Simulation summary

Formula & Case & Theory & Remark & Y 3d5/2 binding energy (referenced to the vacuum level, calibrated to one measured line) [eV] \\
\hline
fluorinated bixbyite-type Y$_2$O$_3$(111) with 3.1 F atoms/nm² in bridge sites & surface Y atom (bonded to 4 O and 2 F; 1.0 Å below the surface's top heavy atom; one of 3 alike) & HSE06 ΔSCF on r²SCAN+rVV10 geometries & its lab check passed, but had no case like this; its calibration, in a metal, may not carry over; less sure for a transition metal in a compound & 161.81 \\